Calculated properties

Crystal; Symmetry; Case; Theory; Substitution energy [eV]
La4Ni3Pb4; R3; lanthanum-site strontium (7-fold site), 1/12 substitution; HSE06; 0.52